First-principles data

* tetragonal NiPdCu4Zn6 in I4/mmm, No. 139: r²SCAN (remark: doubtful: the cell and its end members may not have kept one structure) energy of mixing from NiCu2Zn3 and PdCu2Zn3 in the P4/mmm structure 10.96 meV/atom